{"compound": "YFeNiSi2", "space_group": "I-4m2", "method": "r²SCAN", "mean Fe spin magnetic moment including the spin polarization it induces [μB]": 1.83}
{"compound": "potassium manganese tungsten oxide (KMnW2O8)", "space_group": "C2/m, #12", "method": "r²SCAN+U", "mean Mn spin magnetic moment including the spin polarization it induces [μB]": 4}